Calculated properties

| Compound | Symmetry | System | Functional | Work function Φ [eV] |
|---|---|---|---|---|
| IrCoAl2 | P4/mmm | (110) surface, 4.1 Å film | r²SCAN | 4.78 |